Simulation summary

Within r2SCAN+U fit to orders, Ba3Fe2O7 (Ccce) is found to have a magnon bandwidth by the fit to orders of 140 meV, a Curie-Weiss temperature by the fit to orders of 518 K and a spin-wave stiffness by the fit to orders of 60 meV Å². Within r2SCAN+U, with Eu²⁺ and U = 5 eV, LiEuCl3 (Pnma) is found to have a position of the lowest empty 4f level by r2SCAN+U of 11.7 eV and a position of the highest filled 4f level by r2SCAN+U of 1.2 eV. Within r2SCAN, Li7VO4F4 (F-43m) is found to have a volume of 10.2 Å³ per atom. PbHgF4 (P4/mmm) was studied in r2SCAN+rVV10, where its density equals 8.70 g/cm³ and its cohesive energy equals 3.35 eV/atom. Within r2SCAN+rVV10, Cu2AsS6 (Pnnm) is found to have a volume of 17.6 Å³ per atom. Within r2SCAN+U, NaV4O5 (Cm) is found to have a largest atomic moment of 2.18 μB, a magnetisation of 0.00 T, a size of the spin polarisation at Fermi level of 0.0 % and a lead of parallel spins over the best other order of -205 meV per magnetic atom. Zr5Os4Cu (P4/nmm) was studied in r2SCAN, where its formation energy equals -0.52 eV per atom. NiFeSe4 (P2_1/c) was studied in r2SCAN+rVV10, where its computed least direct gap equals 0.62 eV. Within r2SCAN, SnIF (P4/nmm) is found to have a density of 5.49 g/cm³, an energy above competing phases of 74 meV/atom and a cohesive energy of 3.20 eV/atom. BiB2AsO6 (P2_1) was studied in DD-RSH-CAM with spin-orbit coupling, where its computed excess of the least direct gap over the band gap by DD-RSH-CAM equals 0.02 eV. MgNb2N (P6_3/mmc) was studied in r2SCAN+rVV10, where its density equals 6.04 g/cm³, its energy above competing phases equals 237 meV/atom, its cohesive energy equals 5.63 eV/atom and its states at Fermi level equals 0.52 per eV per atom. Within HSE06, BaCaBiScO6 (F-43m) is found to have a computed least direct gap of 3.78 eV. AgAlSi2As4 (I-4) was studied in r2SCAN+rVV10, where its computed band gap equals 1.12 eV. MgAu2Ga (Fm-3m) was studied in PBE, where its net magnetic moment equals 0.00 μB per atom. Within r2SCAN+rVV10, TbHTe (P-6m2) (remark: 4f moments left out) is found to have a net magnetic moment of 0.00 μB per atom. scheelite-type KIO4 was studied in r2SCAN, where its density equals 3.71 g/cm³, its energy above competing phases equals 78 meV/atom and its cohesive energy equals 3.00 eV/atom. When it is measured, the density is 3.618 g/cm³ (tetragonal, H0_4). NaPdGe (I-42m) was studied in r2SCAN, where its net magnetic moment equals 0.00 μB per atom. Within r2SCAN, KSrNb2O6 (P4/mmm) is found to have a density of 5.24 g/cm³, an energy above competing phases of -36 meV/atom, a cohesive energy of 6.24 eV/atom and a states at Fermi level of 0.18 per eV per atom. PrMg2PdSi (I4/mmm) was studied in r2SCAN, where its volume equals 20.6 Å³ per atom. Cs2MnF4 (I4/mmm) was studied in HSE06, where its narrowing of the HSE06 gap on aligning the spins equals 0.69 eV and its HSE06 gap with parallel spins equals 4.50 eV. Mn5Co8Ge3 (Cmmm) was studied in r2SCAN, where its net magnetic moment equals 1.44 μB per atom. Within r2SCANh, LiCu3S2 (Ibam) is found to have a computed least direct gap of 1.95 eV, a density of 4.04 g/cm³ and an energy above competing phases of 28 meV/atom. Mn2(SO4)3 (C2) was studied in r2SCAN+U (remark: the magnetic order is undecided), where its net magnetic moment equals 0.47 μB per atom. Within r2SCAN, CaGa2As2 (R-3m) is found to have a computed band gap of 0.18 eV. BaCaP2S6 (P-1) was studied in PBE, where its net magnetic moment equals 0.00 μB per atom. Within r2SCAN, Na2Zn2TeO6 (C2221) is found to have a density of 4.98 g/cm³, an energy above competing phases of 10 meV/atom and a cohesive energy of 3.81 eV/atom. CrNiSi (Imma) was studied in r2SCAN, where its bulk modulus equals 171 GPa. Within HSE06, Nb2Mo2O11 (C2/m) is found to have a computed band gap of 3.20 eV. Within HSE06, Be3Sb2 (P42/nmc) is found to have a computed least direct gap of 0.57 eV. Within r2SCANh, CsSb3O4Cl2 (P1) is found to have a formation energy of -1.50 eV per atom. CoRuP (P4/nmm) was studied in r2SCAN, where its largest atomic moment equals 1.03 μB, its magnetisation equals 0.61 T, its size of the spin polarisation at Fermi level equals 42 % and its lead of parallel spins over the best other order equals 18 meV per magnetic atom. Pd3BrCl5 (P-1) was studied in HSE06, where its computed band gap equals 1.93 eV.